First-principles data

When the second intermediate in the aqueous cleavage of the Si-Si bond of SiH(OH)-Si on an edge of a ten-atom cage cut from silicon and capped with H, as on a (100) face (a cluster model of silicon) by HF (3 further explicit waters, etchant at 1 mol/L, associative path; at this point: with the bond broken and a new group on the center) is calculated with ωB97M-V/SMD//B3LYP-D4, the IAO charge on the central Si atom is 1.30 e, the IAO charge on the leaving Si is -0.38 e and the WBI of the newly formed Si–F bond is 0.60.
We ran ωB97M-V/SMD//B3LYP-D4 on the third intermediate in the aqueous cleavage of the Si-Si bond of Si(SiH3)2(OH)-SiH3 (a cluster model of silicon) by water (4 further explicit waters, in pure water, associative path; at this point: with the bond broken and a new group on the center) and found that its IAO charge on the central Si atom is 1.01 e and its IAO charge on the leaving Si is -0.21 e.
We ran ωB97M-V/SMD//B3LYP-D4 on the third intermediate in the aqueous cleavage of the Si-Ge bond of SiH(OH)2-GeH3 (a cluster model of SiGe) by water (3 further explicit waters, in pure water, associative path; at this point: with the bond broken and a new group on the center) and found that its IAO charge on the central Si atom is 1.69 e and its IAO charge on the leaving Ge is -0.34 e.
We ran ωB97M-V/SMD//B3LYP-D4 on the fourth transition state in the aqueous cleavage of the Si-C bond of Si(OH)3-CH2SiH3 (a cluster model of SiC or SiCO) by H3PO4 (3 further explicit waters, etchant at 1 mol/L, dissociative path; at this point: Si-O forms) and found that its IAO charge on the central Si atom is 1.88 e, its IAO charge on the leaving C is -0.88 e and its Wiberg bond index (WBI) for the incipient Si–O bond is 0.16.